Computed values

According to PET-OMAD-S (machine-learned potential), MoS$_4$Ta (P$\bar{6}$m2) (remark: doubtful: it includes the strain energy of another functional's geometry) has an E$_f$ of -1.03 eV per atom.
At the MACE-MPA-0 (machine-learned potential) level, F$_3$La$_2$Lu$_2$N$_3$ (Pm) (-1% equibiaxial strain in (001)) shows a strain-induced change in total energy of 1.394 meV per atom and a mean in-plane stress (negative in compression) of -1.411 GPa.